[DD-PBE0 on HSE06 geometries] α-quartz SiO2 (P3221), Al on Si's site next to interstitial Cu, charge -1, spin 1/2, about C2 symmetry, nucleus: O with 2 Si at 1.60 to 1.72 Å, 2.54 Å from the atom with the most spin, mean of 2 alike (remark: this charge is never the stable one): ¹⁷O Fermi contact term = -131 MHz, anisotropic part b of the ¹⁷O hyperfine interaction (A∥ = a_iso + 2b) = -24.5 MHz, ¹⁷O quadrupolar coupling constant CQ = -4.65 MHz, net spin within the atom's Voronoi cell = 0.153 electrons